Computed values

When CaGa(HAsO₄)(AsO₄)·2H₂O [P2₁, #4] is calculated with r²SCAN+rVV10, the magnetic moment is 0.00 μB per atom. When BeRh₃₆Ni₂₃La₁₂ [P6̄m2, #187] is calculated with r2SCAN meta-GGA, the magnetic moment is 0.00 μB per atom. We ran HSE06+D3 on Zn₂Cd₂Te₃Se [C2, #5] and found that its magnetic moment is 0.00 μB per atom. We ran optB86b-vdW on beta-zirconium nitride bromide and found that its magnetic moment is 0.00 μB per atom.